Computed values

Within the filling of voids (a learned potential's choice of filling), tetragonal FePt2 (#139) is found to have a N atoms taken up per formula unit of 2.